DFT results

1. Mo(PF<sub>3</sub>)<sub>6</sub>* → Mo(PF<sub>3</sub>)<sub>5</sub>* + PF<sub>3</sub>* on Mo(110) precovered with 3.4 I atoms/nm², supercell area of 1.75 nm²: optB88-vdW//rev-vdW-DF2 (remark: the same calculation in rev-vdW-DF2 missed its lab check on clean surfaces' barriers; the barrier may be too high, as the path starts above the reactants' lowest state; only an estimate, as no saddle converged) transition-state level on the energy profile, with the gas-phase reactant as zero 0.75 eV
2. reaction Ru(cymene)(tmm)* → Ru(tmm)* + cymene* on Ru(0001) precovered with 7.5 NH per nm², 1.59 nm² cell, cymene: p-cymene, tmm: trimethylenemethane: RPBE//rev-vdW-DF2 (remark: the layer has a lower arrangement that the search missed; the path may rise further; only an estimate, as no saddle converged) transition-state level on the energy profile, with the gas-phase reactant as zero 1.11 eV